Computed values

With PBEsol, we obtain for Zn4InGaO7 (P63/mmc) (+3% uniaxial strain along [1-100], other dimensions held) (remark: doubtful) an average high-frequency dielectric constant of 4.917 and a static refractive index n(0) averaged over directions of 2.217. Calculations on BaSe₄W (I4₁/amd, #141) (biaxially strained by +2% in the (001) plane) with r2SCAN yield an average high-frequency dielectric constant of 4.793 and a static refractive index n(0) averaged over directions of 2.189.